First-principles data

We ran PBEsol+DMFT on YScRh2Te2 in P-4m2, no. 115 and found that its largest long-lived d-shell local moment in the paramagnetic state is 0.020 Bohr magnetons and its max. instantaneous d moment is 1.101 Bohr magnetons. We ran HSE06 on Si in C2/m (+3.6% biaxial strain in the (010) plane, other dimensions held) and found that its lowest zone-centre optic mode frequency (negative when imaginary) is 118.5 cm⁻¹. When TiTaGe2Si2 in F222 is calculated with vdW-DF3-opt2, the V/N is 15.1 Å^3/atom. When In2Al4As3Sb3 in P3m1 is calculated with r2SCAN, the unit-cell parameter a is 4.286 Å, the length of lattice vector c is 21.07 Å, the ρ_calc is 4.594 g/cm^3 and the mean distance to the closest neighbouring atom is 2.594 Å. We ran r2SCAN+D3(BJ) on TeSe3O8 in Pm (-1% uniaxial strain along [010]) and found that its unit-cell parameter a is 4.510 Å, its unit-cell edge length b is 5.077 Å, its length of lattice vector c is 7.420 Å, its ρ_calc is 4.815 g/cm^3, its mean distance to the closest neighbouring atom is 1.720 Å and its shortest bond length from Se to its first coordination sphere is 1.631 Å. We ran HSE06+D3 on Kr in Fm-3m (remark: doubtful: two programs disagree under rVV10) and found that its ρ_calc is 2.467 g/cm^3. Experiment gives Kr (solid, Fm-3m) a density of 3.09 g/cm³ (solid, cryogenic). We ran PBEsol on Ba2UMgS6 in Fm-3m, no. 225 and found that its calculated smallest direct gap is 0.567 eV. We ran rev-vdW-DF2 on NbW4S9Te in R3m, no. 160 and found that its electronic density of states near the Fermi level (within about 0.4 eV) is 0.191 states/eV per atom.